{"formula": "NH3 adsorbed on the clean Ir(111) surface", "case": "coverage 0.98 × 10¹⁴ cm⁻², molecular state", "xc": "r²SCAN+rVV10", "shortest bond from adsorbate N to surface Ir [Å]": 2.14, "largest adsorption-induced change in N-H bond length [Å]": 0.003}